With optB86b-vdW on r2SCAN geometries, we obtain for Au migration by the interstitial mechanism in WSi2 (space group I4/mmm) (remark: not checked against measurements) an Em in the (001) plane of 1.51 eV and an upper bound on the migration barrier for three-dimensional diffusion of 3.42 eV.
Calculations on the aqueous equilibrium [CeF5(H2O)2]⁻ + F⁻ ⇌ [CeF6]²⁻ + 2 H2O with r2SCAN-D4/SMD//B3LYP-D4 with no outer waters (remark: the same calculation in ωB97M-V/SMD missed its lab check; the method's mean absolute error on like measurements is 8.8 log units) yield a log K for binding at 25 °C of 15.9.
With PBEsol on r2SCAN+rVV10 geometries, we obtain for a vacuum-separated HfO2 (110) slab containing 4 cation planes and constructed from the tetragonal structure (space group P42/nmc) (indices in the a, b, c = 3.6, 3.6, 5.2 Å setting, adsorbate-free, no symmetry breaking allowed) (remark: not checked against measurements) an energy of the parent bulk crystal relative to the bulk monoclinic (P21/c) phase of 134.8 meV per cation.
With r2SCAN with semicore states, we obtain for an O atom (bonded to 2 Ga and 2 Zn at 1.87 to 2.25 Å) in a-In–Ga–Zn–O with cation ratio In:Ga:Zn = 1:1:4 (defect-free, melt-quenched sample 4) (remark: such values missed their lab check; a learned potential made the glass; the sign means little, as η is near 1) a ¹⁷O quadrupolar coupling constant C_Q of 2.49 MHz.
With r2SCAN ΔSCF on r2SCAN+rVV10 geometries, we obtain for an N atom (bonded to 2 C and Si, and to Al of the surface; one of 2 alike) of intact adsorbed SiH(NMe2)3 on bare NiAl(110) (coverage 1.08 per nm²) (remark: its lab check passed, but had no case like this; at best metastable, as a reacted form is lower; the hole is probably overscreened in this small cell) a N 1s binding energy (referenced to the Fermi level, calibrated to one measured line) of 399.90 eV.
With LC-ωPBE-D3(BJ)/SMD//B3LYP-D4 with no outer waters, we obtain for the aqueous conversion of [Zr(C3H2O4)(OH)2(H2O)3] (distorted pentagonal bipyramidal, singlet, ligand bound by 2 carboxyl O) to [Zr(C3H2O4)(OH)2(H2O)2] (octahedral, singlet, ligand bound by 2 carboxyl O) (balanced by liquid water; ligand, in any protonation state: malonate) (remark: not checked against measurements) a standard-state Gibbs free energy change (25 °C) of -13.6 kJ mol⁻¹.
With PBEsol ΔSCF on r2SCAN+rVV10 geometries, we obtain for a surface Ru atom (bonded to 6 Al and 4 Ru, and to Cl of the adsorbate; 0.1 Å above the adsorbate-free surface's top heavy atom; one of 3 alike) beside reacted GeCl4 (split into ClGe (on Ru) and 3 × Cl (on Al and Ru)) on clean RuAl(110) surface (θ = 1.00 nm⁻²) (remark: its lab check passed, but had no case like this; other products may be lower) a Ru 3d5/2 binding energy shift relative to the substrate peak of 0.03 eV.
With r²SCAN, we obtain for slip by 1/3[11-20] on the (0001) plane in VSi2 (space group P6222, hexagonal) (interplanar spacing 2.11 Å at the slip plane) a magnitude of the slip displacement vector of 4.529 Å.
Calculations on interstitial Cl in InAl7N8 (space group Cm) (an ordered alloy) with DD-RSH-CAM yield a nearest-neighbor Cl-N distance (charge state +1) of 1.66 Å, a nearest-neighbor Cl-N distance (charge state 0) of 2.06 Å and a nearest-neighbor Cl-Al distance (charge state -1) of 2.08 Å.
With r2SCAN+rVV10, we obtain for the etch step (*N)2SiF2 + H2O(g) → (*N)SiF2(OH) + *NH (H2O breaking the Si-N back bond; once the site has reacted with 1 HF) on amorphous Si3N4 functionalized with NH2 (4.3/nm²) and NH (4.3/nm²) (Si center, neighbors before reaction F (1.59 Å), F (1.60 Å), N (1.72 Å) and N (1.73 Å), scission of the 1.72 Å bond, 1.16 nm² cell) (remark: its edge-sharing tetrahedra may be unusually reactive; one patch of a glass that a learned potential made; one site of one small amorphous model; the surface is metastable, as it has a lower form) a dipole change Δμ per cell along the outward surface normal (adsorbed-product state minus starting surface) of -0.15 e Å.
With ωB97M-V//ωB97X-D3(BJ), we obtain for gaseous Sb(NMe2)2 (name: bis(dimethylamido)antimony) (remark: not checked against measurements) a first vertical ionization energy of 6.44 eV, an AIE of 6.06 eV, a vertical electron affinity of 0.62 eV, an adiabatic electron affinity EA_ad of 1.13 eV and a vertical detachment energy of the anion of 1.36 eV.
With CCSD(T)//PBE0-D3(BJ), we obtain for the gas-phase reaction BH2(OiPr) → BH3 + Me2CO (remark: not checked against measurements; the saddle lies below the separated products) an enthalpy of activation, ΔH‡, at T = 298 K for one step of 192.6 kJ mol⁻¹.
With LAK on r2SCAN geometries, we obtain for an O atom (neighbours In at 2.12 Å (which has 4 O), In at 2.21 Å (6 O), In at 2.26 Å (5 O), In at 2.27 Å (6 O); 2.7 Å from the defect) at an O vacancy holding one H (charge 0; as H on metal; the missing O was bonded to 3 In; nearest metals In at 2.0 Å, In at 2.1 Å, In at 2.1 Å, Ga at 3.5 Å and In at 3.8 Å) in a-In–Ga–Zn–O with cation ratio In:Ga:Zn = 3:1:1 (remark: not checked against measurements; a learned potential made the glass; it may ionize in a larger cell; this form is never the stable one in HSE06) a contact hyperfine parameter for O-17 of -64.2 MHz, a ¹⁷O hyperfine tensor eigenvalue closest to zero of -54.3 MHz, a ¹⁷O hyperfine tensor eigenvalue of second-largest magnitude of -54.8 MHz and a ¹⁷O hyperfine tensor eigenvalue of greatest magnitude of -83.4 MHz.
With HSE06 ΔSCF, we obtain for a Si atom (bonded to 4 C at 1.85 to 1.90 Å; 1.8 Å from the defect's centre; 1.3 Å into the 4H-SiC from the interface at the C face (000-1) of 4H-SiC) at a C dangling bond (backed by three Si) (charge 0; spin moment 1 μB; 0.9 Å into the 4H-SiC from the interface at the C face (000-1) of 4H-SiC) in a stack of SiO2 on the polar planes of SiC (4H polytype, model 3) (remark: atoms' shifts narrowly missed their lab check; one small model of the interface; the mean of any spin-split line; the frozen core made Si's shifts 12% too large in test molecules) an EB(Si 2p, with defect) − EB(Si 2p, same atom without defect) of -0.06 eV.
Calculations on a free-standing (111) slab, 0.67 nm thick, of Ir (space group Fm-3m, cubic) (slab of 3 atomic layers, ordered N adlayer (7.8 atoms/nm²) on the top surface, 300 K, transport along [1-21]) with r²SCAN (remark: not checked against measurements; the adsorbed layer is unstable against desorbing as molecules) yield a G_ball/W (ΔEF = -0.2 eV) of 12.4 G₀/nm, a G_ball/W (ΔEF = -0.1 eV) of 12.1 G₀/nm, a G_ball/W (ΔEF = +0.1 eV) of 11.1 G₀/nm and a G_ball/W (ΔEF = +0.2 eV) of 10.5 G₀/nm.
Calculations on LaNi2In (space group Pmma) (r2SCAN structure, axes b < a < c) with GGA-PBEsol yield a ρ₀λ product along a (constant mean free path approximation) of 16.7 ×10⁻¹⁶ Ω m², a product of bulk resistivity and electron mean free path for current along b, with constant mean free path of 16.0 ×10⁻¹⁶ Ω m², a (ρ₀λ)_c, constant mean free path of 21.2 ×10⁻¹⁶ Ω m² and a product of bulk resistivity and electron mean free path ρ0λ (constant λ, conductivity averaged over directions) of 17.7 ×10⁻¹⁶ Ω m².